{"compound": "Ta3NbN4", "space_group": "Pmm2", "method": "HSE06", "computed band gap E_g [eV]": 0.0}
{"compound": "rhombohedral Ga2Al2YN5", "space_group": "R3m, rhombohedral", "system": "same cell size and shape as ScAl2Ga2N5", "method": "DD-r2SCANH", "computed band gap E_g [eV]": 3.9}
{"compound": "monoclinic BiCdAg", "space_group": "C2/m, monoclinic", "method": "AM05", "computed band gap E_g [eV]": 0.0}
{"compound": "Cu6Zn2N", "space_group": "Fm-3m", "method": "HISS", "computed band gap E_g [eV]": 0.0}
{"compound": "hexagonal Hf2SiC", "space_group": "P63/mmc, hexagonal", "method": "HSE06", "computed band gap E_g [eV]": 0.0}
{"compound": "orthorhombic Al2AuY", "space_group": "Cmcm, orthorhombic", "method": "PBEsol", "computed band gap E_g [eV]": 0.0}
{"compound": "trigonal Ba2H3Br", "space_group": "P-3m1, trigonal", "method": "DD-RSH-CAM", "computed band gap E_g [eV]": 3.9}
{"compound": "trigonal ZnMg5O6", "space_group": "P-3m1, trigonal", "system": "(0001) in-plane biaxial strain of +0.75%", "method": "HSE06", "computed band gap E_g [eV]": 5.3}
{"compound": "tetragonal rutile tin(IV) oxide", "system": "+2.4% [100] uniaxial strain, lateral dimensions fixed", "experiment": "unstrained SnO2 (P42/mnm): band gap 3.5 eV (approximate)", "method": "HSE06", "computed band gap E_g [eV]": 2.6}
{"compound": "monoclinic aluminum orthoniobate (AlNbO4)", "space_group": "P21/c, monoclinic", "method": "HSE06", "computed band gap E_g [eV]": 3.2}
{"compound": "monoclinic TaLaMg2O6", "space_group": "P21/c, monoclinic", "method": "HSE06", "computed band gap E_g [eV]": 5.6}
{"compound": "antiperovskite InLa3N", "space_group": "Pm-3m, cubic", "method": "HSEsol", "computed band gap E_g [eV]": 0.0}
{"compound": "alpha-cristobalite SiO2", "space_group": "P41212", "system": "+1% biaxial strain in the (001) plane", "experiment": "unstrained SiO2 (quartz, P3121): band gap 9.0 eV (approximate)", "method": "evGW0@PBEsol", "computed band gap E_g [eV]": 9.0}
{"compound": "cubic RuVAs", "space_group": "F-43m, cubic", "method": "HSE12s", "computed band gap E_g [eV]": 1.2}
{"compound": "rhombohedral SnMg4S4Te", "space_group": "R3m, rhombohedral", "method": "revTPSS", "computed band gap E_g [eV]": 0.8}
{"compound": "monoclinic ordered Rb0.5K1.5ZnAsH", "space_group": "Pm, monoclinic", "system": "[001] axis strained uniaxially by -2.4%", "method": "evGW@r2SCAN", "computed band gap E_g [eV]": 3.2}
{"compound": "orthorhombic Ga2BAs3", "space_group": "Imm2, orthorhombic", "system": "same cell size and shape as Ga2BP3", "method": "M11-L", "computed band gap E_g [eV]": 1.1}
{"compound": "trigonal Pt3Se4Te2", "space_group": "P3m1, trigonal", "method": "HSE06+D3(BJ)", "computed band gap E_g [eV]": 0.0}
{"compound": "rhombohedral barium fluorogermanate (BaGeF6)", "space_group": "R-3, rhombohedral", "method": "HSEsol+SOC", "computed band gap E_g [eV]": 8.9}
{"compound": "rhombohedral CAl4Cl6O", "space_group": "R3m, rhombohedral", "method": "r2SCAN+D3(BJ)-ATM", "computed band gap E_g [eV]": 2.8}
{"compound": "orthorhombic gallium sesquiselenide (Ga2Se3)", "space_group": "Imm2, orthorhombic", "system": "same cell size and shape as Ga2S3", "experiment": "unstrained Ga2Se3 (β, Cc): band gap 1.96 eV (300 K, indirect, electroabsorption)", "method": "B3PW91", "computed band gap E_g [eV]": 2.1}
{"compound": "rhombohedral ordered Cd0.6Zn0.4S0.2Se0.8", "space_group": "R3m, rhombohedral", "method": "HSE06", "computed band gap E_g [eV]": 1.6}
{"compound": "monoclinic ordered ZnS0.6Te0.4", "space_group": "C2, monoclinic", "method": "DSH", "computed band gap E_g [eV]": 2.9}
{"compound": "monoclinic In2Sr3As4", "space_group": "C2/m, monoclinic", "method": "CAM-B3LYP", "computed band gap E_g [eV]": 3.2}